- Sr4Au2N (I4/mmm): DFT-HSE06 calculated bandgap energy 0.00 eV